Within DFT (PBEsol), the tantalum niobium cobalt silicide TaNbCo2Si2 (space group P-4m2) (biaxially strained by +1.5% in the (001) plane, cell otherwise fixed) is found to have a calculated band gap of 0.93 eV.

In3Al2AsSb4 (space group R3m) (-1% biaxial strain parallel to (0001)) was studied in B1WC, where its calculated band gap equals 0.38 eV.